r2SCAN+rVV10 gives a freestanding HfO2 membrane with (001) faces and 6 cation layers, derived from the polar oIII polymorph (Pca2_1) (polar axis c, with 2 × (OH⁻ added on the positive face and H⁺ added on the negative face) per 26 Å² cell, faces named by its polarization as cut) (remark: not checked against measurements; the film left that phase as it relaxed, and what it became depends on the search) an excess stress per surface in the direction of the 5.01 Å cell edge (positive values tensile) of -0.59 N/m, a half the slab's total excess 2D stress perpendicular to the 5.01 Å lattice vector (tensile positive) of 1.57 N/m and a per-face excess shear stress magnitude along the 5.01 Å cell vector of 1.06 N/m.